When the Ga vacancy (V_Ga) in hexagonal gallium(III) nitride (spin-polarized, total moment 2 μB at charge state -1 and 1 μB at charge state -2) is calculated with HSE06 + one-dimensional multiphonon theory (remark: the carrier changes its orbital on the way; from an extrapolated curve; other routes probably dominate; such values missed their lab check badly, and real capture can be far faster), the direct multiphonon capture cross-section at 300 K (hole capture at charge -2) is 2.9e-21 cm², the direct multiphonon capture cross-section at 150 K (hole capture at charge -2) is 1.2e-21 cm², the direct multiphonon capture cross-section at 450 K (hole capture at charge -2) is 1.3e-20 cm², the direct multiphonon capture coefficient at 300 K (hole capture at charge -2) is 2.9e-14 cm³/s and the activation energy of the capture cross-section near 300 K (hole capture at charge -2) is 0.07 eV.